Calculated properties

Ga_As defect near the interface between Al2O3 and As-terminated GaAs(001) (1.5 Å into the GaAs from interface 2, the lower As-terminated (001) face of GaAs against Al2O3, at a site bonded to 1 Al + 1 As + 2 Ga) was studied in DFT-r2SCAN (remark: one site in one model; includes a wider rearrangement of the stack; not converged with the cell's size; the same calculation in HSE06 missed its lab check), where its transition level above valence band of GaAs (+2/0) equals 0.08 eV.

Within DFT-HSE06, V_Ga near the HfO2/(110)-oriented GaAs interface (1.1 Å into the GaAs from interface 2, the lower (110) face of GaAs against HfO2, site bonded to 3 As + 1 O) (remark: one site in one model; one charge is only metastable; the defect moves or rebonds away from this site; this method missed its lab check) is found to have a transition level above valence band of GaAs (+1/0) of -0.05 eV, a transition level below conduction band of GaAs (+1/0) of 1.30 eV, a transition level above valence band of amorphous HfO2 (+1/0) of 3.06 eV and a transition level below conduction band of amorphous HfO2 (+1/0) of 2.49 eV.